Within GAM, LiSrSb (space group P4/nmm) is found to have a θD from elastic constants of 244.3 K.
Within HSE06, Ir4As4Se3S (space group R3, #146) is found to have a theoretical lowest direct band-gap energy E_dir of 2.639 eV.
Mg3Pt2Au (space group P4/mmm, #123) ((110) in-plane biaxial strain of -0.75%) was studied in r2SCAN, where its electronic DOS in a window of about ±0.2 eV centered on the Fermi energy equals 0.228 states/eV per atom, its energy relative to the unstrained structure equals 1.018 meV atom⁻¹ and its average in-plane stress (tensile positive) equals -1.421 GPa.
Within r²SCAN+SOC, CsKAgAs (space group Ama2) (remark: doubtful) is found to have a direction-averaged hole mass mh (harmonic mean) of 2.600 mₑ.